Relaxed structures from a DFT study of these cases:
- HfCl4 adsorbed on a full inhibitor layer of butyl(dimethylamino)dimethylsilane (bound by SiMe2(nBu)(NMe2) + H* → SiC6H15* + C2H7N; 2.5 per nm²) on amorphous HfO2 with 6.7 OH per nm²
- the reaction HfCl4 → HfCl3* + Cl* at a full inhibitor layer of butyl(dimethylamino)dimethylsilane (bound by SiMe2(nBu)(NMe2) + H* → SiC6H15* + C2H7N; 2.5 per nm²) on amorphous HfO2 with 6.7 OH per nm²
- the reaction O-H* + HfCl4 → O-HfCl3* + HCl at a full inhibitor layer of butyl(dimethylamino)dimethylsilane (bound by SiMe2(nBu)(NMe2) + H* → SiC6H15* + C2H7N; 2.5 per nm²) on amorphous HfO2 with 6.7 OH per nm²
- the reaction O-[C6H15Si]* + HfCl4 → O-HfCl3* + [C6H15Si]Cl at a full inhibitor layer of butyl(dimethylamino)dimethylsilane (bound by SiMe2(nBu)(NMe2) + H* → SiC6H15* + C2H7N; 2.5 per nm²) on amorphous HfO2 with 6.7 OH per nm²
- HfCl4 adsorbed on a full inhibitor layer of butyl(dimethylamino)dimethylsilane (bound by SiMe2(nBu)(NMe2) + H* → SiC6H15* + C2H7N; 2.5 per nm²), less one molecule per cell, on amorphous HfO2 with 6.7 OH per nm²
- the reaction O-H* + HfCl4 → O-HfCl3* + HCl at a full inhibitor layer of butyl(dimethylamino)dimethylsilane (bound by SiMe2(nBu)(NMe2) + H* → SiC6H15* + C2H7N; 2.5 per nm²), less one molecule per cell, on amorphous HfO2 with 6.7 OH per nm²
- the reaction O-[C6H15Si]* + HfCl4 → O-HfCl3* + [C6H15Si]Cl at a full inhibitor layer of butyl(dimethylamino)dimethylsilane (bound by SiMe2(nBu)(NMe2) + H* → SiC6H15* + C2H7N; 2.5 per nm²), less one molecule per cell, on amorphous HfO2 with 6.7 OH per nm²
- the reaction HfCl4 → HfCl3* + Cl* at a full inhibitor layer of butyl(dimethylamino)dimethylsilane (bound by SiMe2(nBu)(NMe2) + H* → SiC6H15* + C2H7N; 2.5 per nm²), less one molecule per cell, on amorphous HfO2 with 6.7 OH per nm²

They can include metastable forms and reference structures, such as a clean host or a free molecule. Learned potentials proposed many of the starting structures, and made any amorphous part.

A slab (C18Cl4H56Hf29O63Si3), relaxed in r2SCAN+rVV10 with the first 49 atoms held:
173
Lattice="11.0452 0 0 -0.3012 10.8186 0 0 0 32.5" pbc="T T F"
H 3.936 6.808 6
O 4.147 7.473 6.655
H 0.503 1.544 7.021
H 2.618 3.776 7.005
O 1.034 0.885 7.479
O 1.971 3.436 7.627
H 6.892 8.544 7.691
O 1.544 9.102 7.869
O 9.528 8.735 8.066
Hf 3.057 7.979 8.209
H 4.377 10.627 8.22
O 2.018 6.307 8.3
O 4.565 9.685 8.312
O 6.901 8.257 8.61
Hf -0.088 9.996 8.559
O 10.165 4.413 8.75
Hf 2.333 1.742 8.914
O 4.261 1.958 8.916
Hf 1.026 4.792 8.981
H 6.879 6.044 8.958
O 9.872 0.572 9.287
O 6.962 5.309 9.578
O 7.571 2.533 9.751
Hf 8.725 8.243 9.782
O 1.72 0.124 9.932
Hf 5.617 9.168 10.042
O 1.548 3.061 10.13
Hf 8.717 4.309 10.109
O 3.958 7.954 10.117
Hf 5.618 2.347 10.356
O 9.403 6.454 10.389
O 10.53 9.066 10.431
O 5.564 0.263 10.567
Hf 8.797 1.012 10.78
O 7.66 9.826 10.836
O 0.983 5.385 10.872
O 5.046 4.194 10.951
O 6.887 7.56 10.973
O 9.74 2.813 11.216
Hf 6.206 5.764 11.69
O 1.466 8.172 11.661
Hf 0.733 10.249 11.7
Hf -0.152 6.857 11.828
Hf 0.517 3.438 11.92
O 7.726 4.499 11.956
O 4.279 2.079 12.061
O 6.846 1.814 12.203
Hf 3.387 7.977 12.179
O 5.192 9.052 12.168
O 9.973 0.177 12.258
O 1 1.497 12.351
O 4.179 6.129 12.358
Hf 5.155 0.301 12.64
O 10.287 5.042 12.604
O 2.783 10.195 12.566
Hf 4.044 3.945 12.824
O 9.412 8.106 12.802
Hf 7.378 8.691 12.75
O 2.067 4.044 13.149
O 6.758 6.892 13.471
O 6.704 10.465 13.485
Hf 7.465 3.16 13.587
O 5.801 4.337 13.633
O 0.448 9.91 13.731
O 0.408 6.865 13.915
Hf 10.777 1.07 13.987
O -0.048 3.156 14.213
O 3.008 8.112 14.242
O 8.852 1.76 14.277
O 4.465 0.046 14.552
Hf 10.26 5.147 14.591
O 3.846 2.744 14.721
Hf 10.15 8.617 14.743
O 8.301 4.716 14.842
Hf 2.242 10.105 14.768
O 7.927 8.76 14.859
O 6.514 1.889 15.008
H 5.703 5.011 15.019
Hf 7.879 0.171 15.144
O 1.553 1.221 15.066
Hf 1.887 3.335 15.09
O 3.218 5.186 15.204
Hf 7.493 6.685 15.388
Hf 1.931 6.818 15.358
O 9.606 10.535 15.38
O 9.525 6.844 15.61
O 0.779 5.018 15.846
Hf 4.798 1.485 15.938
O 5.826 5.488 15.913
O 0.99 8.636 15.866
O 6.462 0.02 16.68
O 3.343 0.076 16.777
H 8.342 2.44 16.881
Hf 4.18 4.925 17.006
H 5.964 9.955 17.018
O 2.749 3.325 17.081
O 3.049 6.757 17.143
O 7.132 7.432 17.197
O 5.334 3.091 17.264
H 6.286 3.247 17.27
H 0.279 0.26 17.405
H 8.006 4.811 17.413
H 0.784 1.878 17.852
C 8.633 2.266 17.926
H 2.265 3.243 17.909
H 10.21 3.743 17.881
H 9.878 8.926 17.851
H 9.288 1.391 17.959
H 2.952 7.256 17.958
C 0.854 0.828 18.141
Si 2.574 0.114 18.249
H 9.956 6.186 18.278
H 1.416 8.615 18.281
H 8.505 9.961 18.257
C 8.386 4.723 18.441
H 7.73 2.023 18.492
C 9.315 3.513 18.474
Si 7.947 7.559 18.607
C 9.057 9.065 18.561
H 5.494 0.008 18.898
C 9.038 6.041 18.863
C 2.058 9.213 18.929
O 4.165 5.14 18.984
H 0.356 0.719 19.109
H 3.929 2.027 19.12
H 7.502 4.52 19.061
H 3.03 8.731 19.068
H 1.154 4.744 19.337
C 3.669 1.024 19.479
H 9.666 3.337 19.498
H 9.509 9.273 19.535
C 4.962 0.269 19.82
H 6.048 8.579 19.805
H 1.776 3.185 19.929
H 9.349 5.985 19.915
H 5.998 6.819 19.887
H 1.593 9.272 19.917
H 7.738 0.103 20.027
C 6.661 7.686 19.95
C 1.703 4.254 20.149
H 6.089 2.042 20.242
H 4.418 10.14 20.313
H 3.083 1.177 20.396
Si 3.373 5.072 20.418
C 5.911 1.065 20.707
H 2.19 7.25 20.66
H 6.308 4.454 20.815
C 7.24 0.368 20.962
H 1.08 4.341 21.044
H 7.085 7.725 20.956
C 3.042 6.766 21.137
H 3.901 7.437 21.064
H 7.912 1.029 21.517
H 4.338 3.062 21.48
H 6.803 10.267 21.536
H 5.419 1.268 21.663
C 4.372 4.132 21.696
Cl 10.886 1.515 21.835
H 8.561 4.023 21.817
C 5.825 4.601 21.789
H 5.858 5.682 21.969
H 2.8 6.654 22.198
Cl 9.524 8.743 22.46
H 3.872 4.261 22.665
H 6.575 2.825 22.752
C 8.131 4.313 22.78
C 6.664 3.91 22.86
H 8.247 5.396 22.875
Hf 9.904 10.805 23.42
H 8.726 3.844 23.566
H 6.259 4.151 23.849
Cl 8.355 0.742 24.562
Cl 0.576 10.575 24.929

A slab (C18Cl4H56Hf29O63Si3), relaxed in r2SCAN+rVV10 with the first 49 atoms held:
173
Lattice="11.0452 0 0 -0.3012 10.8186 0 0 0 32.5" pbc="T T F"
H 3.936 6.808 6
O 4.147 7.473 6.655
H 0.503 1.544 7.021
H 2.618 3.776 7.005
O 1.034 0.885 7.479
O 1.971 3.436 7.627
H 6.892 8.544 7.691
O 1.544 9.102 7.869
O 9.528 8.735 8.066
Hf 3.057 7.979 8.209
H 4.377 10.627 8.22
O 2.018 6.307 8.3
O 4.565 9.685 8.312
O 6.901 8.257 8.61
Hf -0.088 9.996 8.559
O 10.165 4.413 8.75
Hf 2.333 1.742 8.914
O 4.261 1.958 8.916
Hf 1.026 4.792 8.981
H 6.879 6.044 8.958
O 9.872 0.572 9.287
O 6.962 5.309 9.578
O 7.571 2.533 9.751
Hf 8.725 8.243 9.782
O 1.72 0.124 9.932
Hf 5.617 9.168 10.042
O 1.548 3.061 10.13
Hf 8.717 4.309 10.109
O 3.958 7.954 10.117
Hf 5.618 2.347 10.356
O 9.403 6.454 10.389
O 10.53 9.066 10.431
O 5.564 0.263 10.567
Hf 8.797 1.012 10.78
O 7.66 9.826 10.836
O 0.983 5.385 10.872
O 5.046 4.194 10.951
O 6.887 7.56 10.973
O 9.74 2.813 11.216
Hf 6.206 5.764 11.69
O 1.466 8.172 11.661
Hf 0.733 10.249 11.7
Hf -0.152 6.857 11.828
Hf 0.517 3.438 11.92
O 7.726 4.499 11.956
O 4.279 2.079 12.061
O 6.846 1.814 12.203
Hf 3.387 7.977 12.179
O 5.192 9.052 12.168
O 9.972 0.177 12.258
O 0.999 1.497 12.349
O 4.178 6.128 12.356
Hf 5.157 0.302 12.64
O 10.285 5.042 12.603
O 2.782 10.194 12.566
Hf 4.044 3.945 12.825
O 9.412 8.106 12.8
Hf 7.378 8.69 12.751
O 2.067 4.045 13.149
O 6.758 6.891 13.472
O 6.705 10.465 13.486
Hf 7.464 3.16 13.59
O 5.801 4.336 13.635
O 0.447 9.91 13.73
O 0.408 6.864 13.914
Hf 10.776 1.07 13.986
O -0.048 3.156 14.21
O 3.009 8.11 14.242
O 8.851 1.759 14.279
O 4.466 0.046 14.549
Hf 10.258 5.147 14.59
O 3.846 2.745 14.723
Hf 10.149 8.617 14.742
O 8.299 4.715 14.844
Hf 2.244 10.103 14.763
O 7.926 8.76 14.859
O 6.513 1.888 15.007
H 5.698 5.015 15.026
Hf 7.879 0.17 15.146
O 1.554 1.221 15.061
Hf 1.887 3.335 15.089
O 3.218 5.185 15.207
Hf 7.491 6.685 15.392
Hf 1.929 6.815 15.357
O 9.606 10.534 15.38
O 9.524 6.844 15.608
O 0.777 5.017 15.844
Hf 4.798 1.483 15.939
O 5.822 5.491 15.92
O 0.988 8.634 15.863
O 6.458 0.024 16.681
O 3.344 0.07 16.769
H 8.277 2.415 16.944
Hf 4.175 4.921 17.011
H 5.96 9.966 17.035
O 2.743 3.323 17.081
O 3.033 6.746 17.151
O 7.143 7.429 17.203
H 0.29 0.272 17.335
O 5.327 3.087 17.27
H 6.28 3.238 17.301
H 7.992 4.804 17.437
H 0.774 1.879 17.843
H 10.199 3.723 17.839
H 2.257 3.245 17.909
H 9.855 8.997 17.885
H 9.271 1.381 17.992
C 8.617 2.257 17.977
H 2.922 7.236 17.97
C 0.844 0.822 18.101
Si 2.563 0.112 18.234
H 9.971 6.191 18.221
H 1.391 8.616 18.264
H 8.441 9.974 18.301
C 9.327 3.511 18.472
C 8.405 4.727 18.453
H 7.74 2.025 18.589
Si 7.961 7.553 18.613
C 9.024 9.093 18.591
C 9.075 6.047 18.84
H 5.508 0.029 18.934
C 2.039 9.21 18.911
H 0.32 0.681 19.05
O 4.152 5.128 18.991
H 3.009 8.725 19.048
H 3.927 2.018 19.115
H 7.541 4.537 19.104
H 1.13 4.773 19.344
C 3.652 1.018 19.471
H 9.718 3.355 19.484
H 9.459 9.299 19.573
C 4.931 0.25 19.84
H 6.05 8.514 19.843
H 1.736 3.204 19.925
H 9.422 5.998 19.88
H 6.042 6.752 19.908
H 1.577 9.263 19.902
C 6.685 7.633 19.969
H 7.715 0.09 20.244
C 1.675 4.274 20.153
H 4.366 10.1 20.281
H 3.056 1.179 20.38
H 6.047 1.994 20.39
Si 3.356 5.068 20.424
H 2.225 7.278 20.643
C 5.828 1.006 20.811
H 6.272 4.319 20.81
H 7.124 7.674 20.969
C 7.127 0.286 21.144
H 1.054 4.36 21.05
C 3.05 6.769 21.14
H 3.929 7.416 21.091
H 4.252 3.041 21.516
H 6.634 10.143 21.627
H 5.267 1.188 21.733
Cl 10.847 1.25 21.69
C 4.332 4.114 21.709
H 7.745 0.884 21.819
H 8.474 3.708 21.763
C 5.805 4.518 21.782
H 5.892 5.601 21.929
Cl 10.53 8.295 22.114
H 2.776 6.663 22.194
C 8.11 4.076 22.728
H 3.847 4.282 22.68
H 6.424 2.74 22.827
H 8.33 5.146 22.773
C 6.614 3.816 22.869
Hf 0.275 10.297 22.94
Cl 2.576 10.268 22.875
H 8.687 3.581 23.512
H 6.264 4.149 23.853
Cl 10.605 10.582 25.105

A slab (C18H56Hf28O63Si3), relaxed in r2SCAN+rVV10 with the first 49 atoms held:
168
Lattice="11.0452 0 0 -0.3012 10.8186 0 0 0 32.5" pbc="T T F"
H 3.936 6.808 6
O 4.147 7.473 6.655
H 0.503 1.544 7.021
H 2.618 3.776 7.005
O 1.034 0.885 7.479
O 1.971 3.436 7.627
H 6.892 8.544 7.691
O 1.544 9.102 7.869
O 9.528 8.735 8.066
Hf 3.057 7.979 8.209
H 4.377 10.627 8.22
O 2.018 6.307 8.3
O 4.565 9.685 8.312
O 6.901 8.257 8.61
Hf -0.088 9.996 8.559
O 10.165 4.413 8.75
Hf 2.333 1.742 8.914
O 4.261 1.958 8.916
Hf 1.026 4.792 8.981
H 6.879 6.044 8.958
O 9.872 0.572 9.287
O 6.962 5.309 9.578
O 7.571 2.533 9.751
Hf 8.725 8.243 9.782
O 1.72 0.124 9.932
Hf 5.617 9.168 10.042
O 1.548 3.061 10.13
Hf 8.717 4.309 10.109
O 3.958 7.954 10.117
Hf 5.618 2.347 10.356
O 9.403 6.454 10.389
O 10.53 9.066 10.431
O 5.564 0.263 10.567
Hf 8.797 1.012 10.78
O 7.66 9.826 10.836
O 0.983 5.385 10.872
O 5.046 4.194 10.951
O 6.887 7.56 10.973
O 9.74 2.813 11.216
Hf 6.206 5.764 11.69
O 1.466 8.172 11.661
Hf 0.733 10.249 11.7
Hf -0.152 6.857 11.828
Hf 0.517 3.438 11.92
O 7.726 4.499 11.956
O 4.279 2.079 12.061
O 6.846 1.814 12.203
Hf 3.387 7.977 12.179
O 5.192 9.052 12.168
O 9.972 0.177 12.26
O 1 1.496 12.352
O 4.179 6.128 12.357
Hf 5.151 0.3 12.64
O 10.285 5.041 12.603
O 2.783 10.194 12.563
Hf 7.377 8.691 12.749
Hf 4.044 3.947 12.826
O 9.413 8.107 12.8
O 2.066 4.041 13.148
O 6.76 6.892 13.474
O 6.702 10.465 13.484
Hf 7.465 3.159 13.589
O 5.801 4.336 13.636
O 0.449 9.911 13.731
O 0.406 6.863 13.912
Hf 10.777 1.071 13.988
O -0.048 3.156 14.211
O 3.009 8.11 14.241
O 8.852 1.76 14.277
O 4.461 0.043 14.551
Hf 10.257 5.146 14.589
O 3.846 2.743 14.725
Hf 10.151 8.618 14.739
O 8.3 4.717 14.842
Hf 2.24 10.102 14.771
O 7.928 8.762 14.857
O 6.513 1.887 15.006
H 5.71 5.016 15.015
Hf 7.88 0.169 15.14
O 1.552 1.22 15.07
Hf 1.887 3.334 15.089
O 3.222 5.186 15.191
Hf 7.493 6.693 15.394
Hf 1.931 6.811 15.352
O 9.608 10.534 15.382
O 9.524 6.845 15.608
O 0.779 5.016 15.842
Hf 4.798 1.479 15.939
O 5.829 5.492 15.912
O 0.989 8.634 15.861
O 6.456 0.011 16.666
O 3.34 0.067 16.779
H 8.281 2.427 16.915
Hf 4.186 4.92 16.997
H 5.959 9.95 17.014
O 2.749 3.33 17.082
O 3.029 6.735 17.144
O 7.141 7.446 17.207
O 5.328 3.08 17.271
H 6.28 3.226 17.312
H 8.01 4.811 17.398
H 0.278 0.271 17.482
H 10.207 3.724 17.834
H 9.808 9.067 17.831
H 0.824 1.888 17.873
C 8.62 2.261 17.946
H 2.269 3.25 17.914
H 9.278 1.388 17.954
H 2.917 7.224 17.964
C 0.882 0.846 18.189
H 9.972 6.194 18.199
H 1.358 8.621 18.249
Si 2.589 0.091 18.261
C 8.406 4.732 18.42
C 9.325 3.514 18.453
H 8.442 9.999 18.461
H 7.744 2.019 18.556
Si 7.972 7.563 18.61
C 9.044 9.096 18.613
H 5.607 0.141 18.813
C 9.077 6.048 18.818
C 2.017 9.184 18.913
O 4.203 5.159 18.969
H 2.969 8.664 19.046
H 7.531 4.544 19.057
H 0.405 0.769 19.171
H 3.982 1.961 19.198
H 1.208 4.667 19.411
C 3.728 0.938 19.5
H 9.698 3.355 19.471
H 9.567 9.209 19.567
C 5.02 0.141 19.735
H 1.899 3.117 19.948
H 9.426 5.992 19.857
H 6.021 6.857 19.935
H 6.174 8.614 19.925
H 1.551 9.24 19.901
H 4.468 9.913 19.941
C 6.736 7.679 20
C 1.8 4.179 20.194
H 3.161 1.026 20.437
Si 3.457 5.036 20.423
H 6.146 1.696 20.713
H 2.242 7.188 20.728
H 6.874 0.106 20.81
C 5.916 0.636 20.869
H 6.432 4.709 20.868
H 7.208 7.649 20.985
H 1.207 4.229 21.112
H 3.96 7.398 21.083
C 3.114 6.713 21.179
H 4.61 3.042 21.284
C 4.52 4.076 21.629
C 5.911 4.679 21.832
H 8.689 4.495 21.958
H 5.822 5.725 22.149
C 5.311 0.415 22.249
H 2.905 6.595 22.246
H 4.381 0.972 22.38
H 4.787 10.174 22.4
H 6.86 2.886 22.544
H 3.987 4.028 22.588
C 6.789 3.939 22.835
C 8.185 4.54 22.928
H 5.991 0.729 23.043
H 8.141 5.591 23.225
H 8.808 4.014 23.653
H 6.306 3.951 23.818

A slab (C18H56Hf28O63Si3), relaxed in r2SCAN+rVV10 with the first 49 atoms held:
168
Lattice="11.0452 0 0 -0.3012 10.8186 0 0 0 32.5" pbc="T T F"
H 3.936 6.808 6
O 4.147 7.473 6.655
H 0.503 1.544 7.021
H 2.618 3.776 7.005
O 1.034 0.885 7.479
O 1.971 3.436 7.627
H 6.892 8.544 7.691
O 1.544 9.102 7.869
O 9.528 8.735 8.066
Hf 3.057 7.979 8.209
H 4.377 10.627 8.22
O 2.018 6.307 8.3
O 4.565 9.685 8.312
O 6.901 8.257 8.61
Hf -0.088 9.996 8.559
O 10.165 4.413 8.75
Hf 2.333 1.742 8.914
O 4.261 1.958 8.916
Hf 1.026 4.792 8.981
H 6.879 6.044 8.958
O 9.872 0.572 9.287
O 6.962 5.309 9.578
O 7.571 2.533 9.751
Hf 8.725 8.243 9.782
O 1.72 0.124 9.932
Hf 5.617 9.168 10.042
O 1.548 3.061 10.13
Hf 8.717 4.309 10.109
O 3.958 7.954 10.117
Hf 5.618 2.347 10.356
O 9.403 6.454 10.389
O 10.53 9.066 10.431
O 5.564 0.263 10.567
Hf 8.797 1.012 10.78
O 7.66 9.826 10.836
O 0.983 5.385 10.872
O 5.046 4.194 10.951
O 6.887 7.56 10.973
O 9.74 2.813 11.216
Hf 6.206 5.764 11.69
O 1.466 8.172 11.661
Hf 0.733 10.249 11.7
Hf -0.152 6.857 11.828
Hf 0.517 3.438 11.92
O 7.726 4.499 11.956
O 4.279 2.079 12.061
O 6.846 1.814 12.203
Hf 3.387 7.977 12.179
O 5.192 9.052 12.168
O 9.976 0.175 12.259
O 1.003 1.497 12.356
O 4.178 6.131 12.359
Hf 5.158 0.304 12.639
O 10.289 5.044 12.611
O 2.78 10.191 12.571
Hf 4.046 3.942 12.822
O 9.414 8.108 12.8
Hf 7.377 8.694 12.751
O 2.066 4.057 13.142
O 6.755 6.897 13.476
O 6.702 10.469 13.484
Hf 7.461 3.166 13.593
O 5.799 4.346 13.637
O 0.451 9.905 13.736
O 0.411 6.865 13.921
Hf 10.774 1.064 13.99
O -0.048 3.152 14.208
O 3.01 8.105 14.242
O 8.852 1.76 14.272
O 4.462 0.07 14.544
Hf 10.257 5.15 14.6
O 3.844 2.739 14.673
Hf 10.145 8.619 14.742
O 8.294 4.723 14.845
O 7.928 8.766 14.849
Hf 2.25 10.11 14.768
O 6.519 1.905 15.02
Hf 7.876 0.177 15.144
O 1.553 1.207 15.073
Hf 1.882 3.321 15.07
H 5.688 5.03 15.075
O 3.204 5.151 15.238
Hf 7.478 6.699 15.394
Hf 1.932 6.83 15.364
O 9.604 10.534 15.389
O 9.516 6.851 15.6
Hf 4.784 1.513 15.936
O 0.78 5.008 15.856
O 1 8.628 15.881
O 5.811 5.514 15.958
O 6.455 0.023 16.659
O 3.402 0.068 16.77
H 8.749 2.855 17.012
O 2.804 3.18 17.019
Hf 4.122 4.897 17.02
H 5.973 9.965 17.024
H 6.319 3.319 17.115
O 3.134 6.802 17.103
O 5.38 3.139 17.243
O 7.133 7.505 17.199
H 8.099 4.906 17.468
H 0.152 10.749 17.633
H 9.335 1.363 17.755
H 9.691 5.509 17.835
H 0.816 1.621 17.886
H 2.39 3.014 17.872
H 3.013 7.286 17.925
C 8.795 2.295 17.953
H 10.058 8.324 18.055
H 7.776 2.029 18.248
Si 2.789 0.084 18.308
C 1 0.621 18.282
C 8.691 5.377 18.267
H 1.782 8.597 18.416
Si 7.956 7.098 18.555
H 10.507 3.348 18.729
H 5.802 0.355 18.822
H 0.763 5.732 18.789
C 9.319 8.343 18.863
H 8.914 9.357 18.925
O 3.731 4.948 18.984
H 3.488 8.741 18.985
C 2.488 9.185 19.004
C 9.49 3.093 19.053
H 3.943 2.157 19.163
H 0.557 0.566 19.281
C 8.774 4.392 19.432
C 3.862 1.106 19.46
H 1.367 7.123 19.689
C 5.271 0.571 19.752
H 7.767 4.162 19.802
C 1.169 6.058 19.753
H 9.854 8.14 19.795
H 9.6 2.462 19.941
H 1.528 2.758 19.883
H 5.978 6.35 19.872
H 6.23 2.47 19.97
C 6.783 7.078 20.005
H 2.152 9.189 20.042
H 6.323 8.064 20.119
Si 2.654 5.023 20.224
H 9.307 4.852 20.272
H 4.894 10.438 20.292
H 3.293 1.115 20.396
H 0.384 5.919 20.501
C 6.126 1.551 20.558
H 7.135 1.136 20.667
C 1.887 3.378 20.706
H 7.292 6.842 20.944
H 4.239 7.515 20.958
H 2.549 2.768 21.319
H 1.009 3.619 21.315
H 4.47 5.11 21.822
C 3.512 5.646 21.767
C 5.572 1.897 21.933
H 4.617 2.42 21.859
C 3.764 7.149 21.874
H 2.807 7.68 21.949
H 5.557 9.304 22.241
H 5.416 0.999 22.536
H 6.255 2.551 22.479
H 2.939 5.308 22.64
H 5.568 6.943 23.013
C 4.64 7.524 23.064
C 4.972 9.008 23.115
H 4.063 9.616 23.123
H 4.138 7.216 23.988
H 5.554 9.266 24.002

A slab (C18Cl4H56Hf29O63Si3), relaxed in r2SCAN+rVV10 with the first 49 atoms held:
173
Lattice="11.0452 0 0 -0.3012 10.8186 0 0 0 32.5" pbc="T T F"
H 3.936 6.808 6
O 4.147 7.473 6.655
H 0.503 1.544 7.021
H 2.618 3.776 7.005
O 1.034 0.885 7.479
O 1.971 3.436 7.627
H 6.892 8.544 7.691
O 1.544 9.102 7.869
O 9.528 8.735 8.066
Hf 3.057 7.979 8.209
H 4.377 10.627 8.22
O 2.018 6.307 8.3
O 4.565 9.685 8.312
O 6.901 8.257 8.61
Hf -0.088 9.996 8.559
O 10.165 4.413 8.75
Hf 2.333 1.742 8.914
O 4.261 1.958 8.916
Hf 1.026 4.792 8.981
H 6.879 6.044 8.958
O 9.872 0.572 9.287
O 6.962 5.309 9.578
O 7.571 2.533 9.751
Hf 8.725 8.243 9.782
O 1.72 0.124 9.932
Hf 5.617 9.168 10.042
O 1.548 3.061 10.13
Hf 8.717 4.309 10.109
O 3.958 7.954 10.117
Hf 5.618 2.347 10.356
O 9.403 6.454 10.389
O 10.53 9.066 10.431
O 5.564 0.263 10.567
Hf 8.797 1.012 10.78
O 7.66 9.826 10.836
O 0.983 5.385 10.872
O 5.046 4.194 10.951
O 6.887 7.56 10.973
O 9.74 2.813 11.216
Hf 6.206 5.764 11.69
O 1.466 8.172 11.661
Hf 0.733 10.249 11.7
Hf -0.152 6.857 11.828
Hf 0.517 3.438 11.92
O 7.726 4.499 11.956
O 4.279 2.079 12.061
O 6.846 1.814 12.203
Hf 3.387 7.977 12.179
O 5.192 9.052 12.168
O 9.98 0.196 12.252
O 1.028 1.501 12.369
O 4.201 6.148 12.364
O 10.272 5.04 12.581
O 2.794 10.198 12.585
Hf 5.151 0.312 12.699
Hf 4.03 3.961 12.791
O 9.408 8.128 12.77
Hf 7.374 8.717 12.759
O 2.051 4.157 13.151
O 6.824 6.87 13.473
Hf 7.42 3.158 13.614
O 5.779 4.335 13.642
O 6.651 10.447 13.575
O 0.428 9.908 13.691
O 0.376 6.873 13.913
Hf 10.767 1.077 13.99
O -0.038 3.149 14.175
O 2.93 8.089 14.183
O 8.845 1.782 14.286
O 3.788 2.831 14.565
Hf 10.238 5.142 14.554
O 4.355 0.186 14.665
Hf 10.145 8.603 14.719
Hf 2.216 10.078 14.658
O 8.261 4.749 14.8
O 7.978 8.738 14.856
O 1.58 1.183 15.115
Hf 1.886 3.348 15.063
Hf 7.918 0.172 15.233
O 6.507 1.859 15.172
H 5.694 5.045 15.32
O 9.637 10.531 15.347
O 3.263 5.252 15.422
Hf 7.466 6.689 15.365
Hf 1.905 6.814 15.386
O 9.503 6.824 15.565
O 0.785 5.01 15.773
O 1.006 8.681 15.829
Cl 5.16 8.326 15.915
Hf 4.679 1.774 15.997
O 5.909 5.547 16.148
H 8.203 2.142 16.862
O 2.906 3.127 16.927
H 10.453 3.262 17.048
O 6.951 10.474 17.054
H 6.27 3.6 17.234
H 8.353 4.614 17.221
O 5.344 3.343 17.311
Hf 4.021 5.063 17.298
O 2.678 6.794 17.295
O 4.1 0.492 17.438
H 9.453 1.049 17.545
H 10.636 5.74 17.476
O 7.819 7.573 17.576
H 1.141 0.607 17.729
C 8.873 1.96 17.711
H 2.507 2.863 17.766
C 9.771 3.158 17.902
H -0.235 8.792 17.852
Hf 6.379 8.883 17.915
C 9.001 4.458 18.093
H 2.55 7.343 18.073
C 9.935 5.649 18.303
H 8.237 1.786 18.58
C 1.525 0.987 18.681
H 1.288 2.051 18.743
Si 9.062 7.231 18.726
C 10.126 8.759 18.706
H 9.511 9.665 18.669
H 10.407 2.992 18.773
Si 3.335 0.52 18.899
Cl 5.205 6.746 18.894
H 2.203 9.063 18.941
H 8.327 4.35 18.952
O 3.125 4.678 19.05
H 6.086 1.653 19.112
H 10.547 5.438 19.186
H 0.935 0.526 19.479
H 1.064 6.846 19.493
H 10.726 8.82 19.618
H 3.857 9.028 19.602
C 2.931 9.602 19.555
H 3.812 2.719 19.749
C 4.16 1.731 20.069
C 5.69 1.766 20.126
Cl 6.556 9.508 20.21
H 0.352 3.594 20.255
H 7.296 3.175 20.402
H 7.461 6.324 20.429
C 1.546 6.644 20.449
C 8.403 6.874 20.44
H 5.698 3.902 20.45
Si 2.428 4.996 20.505
H 2.526 9.628 20.571
H 6.051 0.908 20.689
H 2.246 7.452 20.653
H 8.551 0.17 20.75
C 6.275 3.026 20.769
H 9.149 6.232 20.92
C 1.172 3.681 20.966
Cl 9.521 0.937 21.139
H 3.735 1.581 21.071
H 1.619 2.692 21.083
H 8.267 7.752 21.064
H 0.772 6.686 21.222
H 5.501 5.857 21.581
H 4.295 7.101 21.759
H 0.729 3.954 21.929
C 3.535 5.078 22.018
H 3.948 4.088 22.228
C 4.624 6.139 22.172
C 6.334 2.934 22.289
H 7.055 2.17 22.591
H 5.368 2.659 22.718
H 6.641 3.879 22.741
H 2.787 5.239 22.811
H 7.098 6.94 23.237
H 5.969 8.29 23.302
C 5.048 6.353 23.622
C 6.213 7.324 23.752
H 5.315 5.387 24.065
H 4.189 6.72 24.193
H 6.482 7.498 24.795
